| compound | symmetry | system | theory | remark | result |
|---|---|---|---|---|---|
| B20 RhSn(001) surface | - | film thickness 10.2 Å | DFT-PBEsol | - | mean density of states in a window of roughly ±0.2 eV centred on EF 0.523 states/eV per atom |
| TiCuAl2 | P4/mmm | (110) surface, 4.0 Å film | DFT-PBE | - | mean density of states in a window of roughly ±0.2 eV centred on EF 0.935 states/eV per atom |
| 1T'-MoTe2 | - | 2D form, 2-layer stack | DFT (LDA) | - | mean density of states in a window of roughly ±0.2 eV centred on EF 0.323 states/eV per atom |
| MoReS4 | C2/m | 2D form, 2-layer stack | r2SCAN+rVV10 | - | mean density of states in a window of roughly ±0.2 eV centred on EF 0.477 states/eV per atom |
| NaCl-type HfC | - | - | DFT (LDA) | - | mean density of states in a window of roughly ±0.2 eV centred on EF 0.144 states/eV per atom |
| CrAu4(110) surface | I4/m | film thickness 9.3 Å | DFT-r2SCAN | - | mean density of states in a window of roughly ±0.2 eV centred on EF 0.382 states/eV per atom; spin polarization near the Fermi level 25.56 %; largest local spin magnetic moment μ_spin 3.921 Bohr magnetons |
| TiSi(010) surface | Cmmm | film thickness 6.2 Å | DFT-PBEsol | - | mean density of states in a window of roughly ±0.2 eV centred on EF 0.736 states/eV per atom |
| ZnAl3C3 | R3m | (11-20) surface, 8.4 Å film | DFT-r2SCAN | - | mean density of states in a window of roughly ±0.2 eV centred on EF 0.376 states/eV per atom |
| AgCu(001) surface | C2/m | film thickness 8.6 Å | vdW-DF-C09 | - | mean density of states in a window of roughly ±0.2 eV centred on EF 0.306 states/eV per atom |
| CoNiSi2(010) surface | Pmn21 | film thickness 5.1 Å | DFT-PBEsol | - | mean density of states in a window of roughly ±0.2 eV centred on EF 0.905 states/eV per atom |
| Ba3Al2Si2(010) surface | Immm | film thickness 7.7 Å | DFT-PBE | - | mean density of states in a window of roughly ±0.2 eV centred on EF 0.720 states/eV per atom |
| Ta3Ga2 | P4/mbm | (100) surface, 3.4 Å film | DFT-PBE | - | mean density of states in a window of roughly ±0.2 eV centred on EF 0.959 states/eV per atom |
| Si4C | I-4m2 | - | DFT-PBEsol | - | mean density of states in a window of roughly ±0.2 eV centred on EF 0.108 states/eV per atom |
| NiH(001) surface | Fm-3m | film thickness 7.4 Å | DFT-PBE | doubtful | mean density of states in a window of roughly ±0.2 eV centred on EF 0.540 states/eV per atom |
| LaCu2Sn2(100) surface | P4/nmm | film thickness 8.9 Å | PBE+D3(BJ) | - | mean density of states in a window of roughly ±0.2 eV centred on EF 0.538 states/eV per atom |
| CoNi2Al3(010) surface | P21/m | film thickness 4.0 Å | DFT (LDA) | - | mean density of states in a window of roughly ±0.2 eV centred on EF 0.826 states/eV per atom |
| NiAg2Cu2Al5(010) surface | Cm | film thickness 6.1 Å | DFT-r2SCAN | doubtful | mean density of states in a window of roughly ±0.2 eV centred on EF 0.387 states/eV per atom |
| TiGeSi | C2/c | (001) surface, 6.5 Å film | DFT-PBEsol | - | mean density of states in a window of roughly ±0.2 eV centred on EF 0.967 states/eV per atom |
| AlWMo(100) surface | I4mm | film thickness 4.8 Å | optB88-vdW | - | mean density of states in a window of roughly ±0.2 eV centred on EF 1.019 states/eV per atom |
| Ni2SeTe | P4mm | 2D form, 3-layer stack | DFT-r2SCAN | - | mean density of states in a window of roughly ±0.2 eV centred on EF 0.997 states/eV per atom |
| B1 InN(110) surface | - | film thickness 9.8 Å | revPBE | - | mean density of states in a window of roughly ±0.2 eV centred on EF 0.140 states/eV per atom |
| TaNbC2(11-20) surface | R-3m | film thickness 7.9 Å | DFT-PBE | - | mean density of states in a window of roughly ±0.2 eV centred on EF 0.476 states/eV per atom |
| CoRu | - | (001) surface slab, approx. thickness 12 Å, Mn instead of the outermost Ru | DFT-PBEsol | - | mean density of states in a window of roughly ±0.2 eV centred on EF 1.406 states/eV per atom; spin polarization near the Fermi level -2.00 %; largest local spin magnetic moment μ_spin 3.006 Bohr magnetons |
| AuCu | P-6m2 | - | DFT-PBE | - | mean density of states in a window of roughly ±0.2 eV centred on EF 0.309 states/eV per atom; Fermi velocity averaged over the Fermi surface 11.03 10⁵ m/s |
| L10 CoPt(110) surface | P4/mmm | film thickness 9.4 Å | DFT-PBEsol | - | mean density of states in a window of roughly ±0.2 eV centred on EF 1.415 states/eV per atom; spin polarization near the Fermi level -67.44 %; largest local spin magnetic moment μ_spin 2.009 Bohr magnetons |
| Fe2Co2Ni | C2/m | - | vdW-DF-C09 | - | mean density of states in a window of roughly ±0.2 eV centred on EF 0.964 states/eV per atom; spin polarization near the Fermi level -61.26 %; largest local spin magnetic moment μ_spin 2.608 Bohr magnetons |
| NbC(10-10) surface | P63/mmc | film thickness 12.8 Å | DFT (LDA) | - | mean density of states in a window of roughly ±0.2 eV centred on EF 0.499 states/eV per atom |
| NiAs-type IrSn(10-10) surface | P63/mmc | film thickness 3.5 Å | DFT-PBE | - | mean density of states in a window of roughly ±0.2 eV centred on EF 1.052 states/eV per atom |
| NiFe(100) surface | C2/m | film thickness 12.4 Å | DFT-PBE | - | mean density of states in a window of roughly ±0.2 eV centred on EF 1.016 states/eV per atom; spin polarization near the Fermi level -66.71 %; largest local spin magnetic moment μ_spin 2.829 Bohr magnetons |
| hexagonal close-packed La(0001) surface | - | film thickness 8.9 Å | DFT-r2SCAN | - | mean density of states in a window of roughly ±0.2 eV centred on EF 2.170 states/eV per atom |
| TiNiGe2(010) surface | Pmn21 | film thickness 11.5 Å | r2SCAN+rVV10 | - | mean density of states in a window of roughly ±0.2 eV centred on EF 0.510 states/eV per atom |
| InCu3O2 | R-3m | - | DFT-PBEsol | doubtful | mean density of states in a window of roughly ±0.2 eV centred on EF 0.087 states/eV per atom |